Computed values

tetragonal CaAu4Al8Si (space group P4mm), substitutional Pt impurity at the Au site (Pt(Au)) (site 4 of 4), 1/8 substitution by PBEsol => density of states N(E) averaged over approximately EF ± 0.4 eV 0.297 states/eV per atom
B2 PdAl (space group Pm-3m), substitutional Ga impurity at the Pd site (Ga(Pd)), Ga doping level: 25% by HSE06 => density of states N(E) averaged over approximately EF ± 0.4 eV 0.233 states/eV per atom
GeSi3C3Sn (space group Pm), As substituting for Sn, 1 in 4 by vdW-DF-C09 => density of states N(E) averaged over approximately EF ± 0.4 eV 0.081 states/eV per atom
triclinic Nb5Ni4P4 (space group P-1), substitutional Au impurity at the Ni site (Au(Ni)), 1/8 substitution by HSE06 => density of states N(E) averaged over approximately EF ± 0.4 eV 0.289 states/eV per atom